Computed values

r2SCAN on HSE06 geometries gives Ta at the Hf position adjacent to N at the O position (TaHf–NO) in HfZrO4 [Pc] (polar orthorhombic phase, Hf and Zr in alternate (001) planes, charge -1, spin 1/2, on the O site with 2 Hf and 2 Zr at a mean 2.19 Å, about C1 symmetry, nucleus: O with 1 Ta at 2.07 Å, 1 Zr at 2.13 Å and 1 Hf at 2.15 Å, 2.07 Å from the atom with the most spin) (remark: in a test radical the isotropic part was over 25% off the all-electron value) an isotropic ¹⁷O hyperfine coupling a of 0.45 MHz and an axial ¹⁷O hyperfine coupling b (A∥ = a + 2b) of -2.26 MHz. r2SCAN on HSE06 geometries gives Nb at the Ga position (NbGa) in β-Ga2O3 [C2/m] (charge +1, spin 1/2, on the Ga site with 6 O at a mean 2.00 Å, about Cs symmetry, nucleus: O with 3 Ga at 1.88 to 2.08 Å and 1 Nb at 2.14 Å, 2.14 Å from the atom with the most spin, mean of 2 alike) (remark: in a test radical the isotropic part was over 25% off the all-electron value) an isotropic ¹⁷O hyperfine coupling a of -4.68 MHz and an axial ¹⁷O hyperfine coupling b (A∥ = a + 2b) of -2.32 MHz. r2SCAN on HSE06 geometries predicts that Co at the Zr position (CoZr) in monoclinic ZrO2 [P21/c] (charge +1, spin 2, about C1 symmetry, nucleus: O with 1 Co at 1.92 Å and 2 Zr at 2.08 to 2.09 Å, 1.92 Å from the atom with the most spin) (remark: a lower, rearranged state exists; the ground state is unsure; in a test radical the isotropic part was over 25% off the all-electron value) has an isotropic ¹⁷O hyperfine coupling a of -1.42 MHz and an axial ¹⁷O hyperfine coupling b (A∥ = a + 2b) of 2.32 MHz. HSE06 predicts that Zr at the Al position adjacent to Zr at the Al position (ZrAl–ZrAl) in α-Al2O3 (charge +1, spin 1/2, about D3 symmetry, nucleus: O with 4 Al at 1.84 to 1.97 Å, 4.32 Å from the atom with the most spin, mean of 6 alike) has an isotropic ¹⁷O hyperfine coupling a of -0.93 MHz, an axial ¹⁷O hyperfine coupling b (A∥ = a + 2b) of -0.17 MHz, a quadrupole coupling eQVzz/h of ¹⁷O of 2.19 MHz, a field-gradient asymmetry η of 0.24 and a net spin on the atom (in its Voronoi cell) of 0.001 electrons. DD-PBE0 on HSE06 geometries predicts that P on Ge's site next to Y on Ge's site in α-quartz GeO2 [P3121] (charge +1, spin 1/2, about C1 symmetry, nucleus: O with 1 Ge at 1.71 Å and 1 Y at 2.06 Å, 2.87 Å from the atom with the most spin) (remark: a lower, rearranged state exists) has an isotropic ¹⁷O hyperfine coupling a of -8.82 MHz, an axial ¹⁷O hyperfine coupling b (A∥ = a + 2b) of -5.30 MHz, a quadrupole coupling eQVzz/h of ¹⁷O of -5.91 MHz and a net spin on the atom (in its Voronoi cell) of 0.028 electrons. PBEsol on HSE06 geometries predicts that F at an interstitial site adjacent to Nb at the Hf position (F_i–Nb_Hf) in monoclinic HfO2 (charge -1, spin 1/2, about C1 symmetry, nucleus: O with 1 Nb at 2.04 Å, 2 Hf at 2.09 to 2.15 Å and 1 F at 2.26 Å, 2.04 Å from the atom with the most spin) has an isotropic ¹⁷O hyperfine coupling a of 1.38 MHz, an axial ¹⁷O hyperfine coupling b (A∥ = a + 2b) of -4.50 MHz, a quadrupole coupling eQVzz/h of ¹⁷O of 3.07 MHz and a net spin on the atom (in its Voronoi cell) of 0.029 electrons. HSE06 predicts that Si at the La position adjacent to N at the O position (SiLa–NO) in hexagonal La2O3 [P-3m1] (charge +3, spin 1/2, on the O site with 4 La at a mean 2.39 Å, about C1 symmetry, nucleus: O with 5 La at 2.41 to 2.99 Å, 3.13 Å from the atom with the most spin) has an isotropic ¹⁷O hyperfine coupling a of -6.05 MHz, an axial ¹⁷O hyperfine coupling b (A∥ = a + 2b) of -4.00 MHz, a quadrupole coupling eQVzz/h of ¹⁷O of 1.15 MHz, a field-gradient asymmetry η of 0.21, a net spin on the atom (in its Voronoi cell) of 0.023 electrons and a net s spin on the atom (in its PAW sphere) of 0.001 electrons. DD-PBE0 on HSE06 geometries predicts that Tc on Mg's site in MgO [Fm-3m] (charge 0, spin 1/2, about D4h symmetry, nucleus: O with 6 Mg at 2.09 to 2.10 Å, 4.7 Å from the atom with the most spin, mean of 8 alike) has an isotropic ¹⁷O hyperfine coupling a of -0.50 MHz, an axial ¹⁷O hyperfine coupling b (A∥ = a + 2b) of -0.20 MHz, a quadrupole coupling eQVzz/h of ¹⁷O of -0.05 MHz and a net spin on the atom (in its Voronoi cell) of 0.001 electrons. HSE06 predicts that La at the Zr position adjacent to F at the O position (LaZr–FO) in zircon (ZrSiO4) (charge -1, spin 1/2, about Cs symmetry, nucleus: O with 1 Si at 1.60 Å, 1 Zr at 2.19 Å and 1 La at 2.32 Å, 2.19 Å from the atom with the most spin) (remark: this charge is never the stable one) has an isotropic ¹⁷O hyperfine coupling a of 2.28 MHz, an axial ¹⁷O hyperfine coupling b (A∥ = a + 2b) of -0.59 MHz, a quadrupole coupling eQVzz/h of ¹⁷O of -2.87 MHz, a field-gradient asymmetry η of 0.31, a net spin on the atom (in its Voronoi cell) of 0.010 electrons and a net p spin on the atom (in its PAW sphere) of -0.002 electrons. DD-PBE0 on HSE06 geometries predicts that Ga on Si's site next to interstitial Li in alpha-quartz SiO2 [P3221] (charge -1, spin 1/2, about C1 symmetry, nucleus: O with 1 Si at 1.57 Å and 1 Ga at 1.85 Å, 1.85 Å from the atom with the most spin) (remark: this charge is never the stable one) has an isotropic ¹⁷O hyperfine coupling a of -55.8 MHz, an axial ¹⁷O hyperfine coupling b (A∥ = a + 2b) of -5.83 MHz, a quadrupole coupling eQVzz/h of ¹⁷O of -4.19 MHz and a net spin on the atom (in its Voronoi cell) of 0.041 electrons. PBEsol on HSE06 geometries predicts that Sc on Hf's site in HfSiO4 [I41/amd] (charge 0, spin 1/2, about C1 symmetry, nucleus: O with 1 Si at 1.61 Å and 2 Hf at 2.12 to 2.26 Å, 2.63 Å from the atom with the most spin) (remark: a lower, rearranged state exists) has an isotropic ¹⁷O hyperfine coupling a of -1.58 MHz, an axial ¹⁷O hyperfine coupling b (A∥ = a + 2b) of -9.49 MHz, a quadrupole coupling eQVzz/h of ¹⁷O of -1.86 MHz and a net spin on the atom (in its Voronoi cell) of 0.059 electrons.